Computed values

At the MACE-MPA-0 (machine-learned potential) level, the (10-10) surface of Nb2CuZn3 in P63/mmc (8.7 Å film) shows a surface energy γ of 1.65 J/m².
According to SevenNet-l3i5 (machine-learned potential), NbCrGaC (112̄0) in P6₃mc (4.5 Å thick film) has a surface energy γ of 2.09 J/m².